Simulation summary

- trigonal GaAlNAs(11-20) surface (P3m1), 3.6 Å thick film: PBEsol electron affinity χ 3.3 eV
- wurtzite indium phosphide(10-10) surface, 10.9 Å thick film: HSE06@PBE electron affinity χ 4.0 eV; vs experimental value: InP (F-43m): electron affinity = 4.4 eV (300 K)
- 4H-PbI2 (P63mc), sheet, 1 layer: PBE+D3(BJ) electron affinity χ 3.7 eV
- elpasolite-type Cs2AgInF6(110) surface, 9.6 Å thick film: PBE+D3 electron affinity χ 3.5 eV